Computed values

1. Heusler Rh$_2$MnGe (Fm$\bar{3}$m): DFT-r2SCAN spin magnetic moment of Rh 0.55 μB, spin magnetic moment of Mn 3.87 μB
2. Rh$_2$Si (Pnma): vdW-DF2 spin magnetic moment of Rh 0.00 μB
3. tetragonal Heusler Rh$_2$FeSn: DFT-r2SCAN spin magnetic moment of Rh 0.43 μB, spin magnetic moment of Fe 3.38 μB
4. pyrite-type rhodium diselenide (Pa$\bar{3}$): MS2 spin magnetic moment of Rh 0.00 μB